Calculated properties

According to LAK on r²SCAN geometries, an O atom (bonded to 1 In, 1 Ga and 2 Zn; 2.63 Å from the defect) at an O vacancy holding one H (charge -1; as H on metal; the missing O was bonded to 3 In and 1 Zn; nearest metals Zn at 1.5 Å, Zn at 1.7 Å, Zn at 1.8 Å, Zn at 2.4 Å and Zn at 3.2 Å) in non-crystalline InGaZnO4 (remark: such values missed their lab check; a learned potential made the glass; metals trap two of the electrons, and in HSE06 such forms are almost never as stable as charge +1; includes a lasting rearrangement of the glass) has a nuclear quadrupole coupling constant C_Q of ¹⁷O of -3.64 MHz.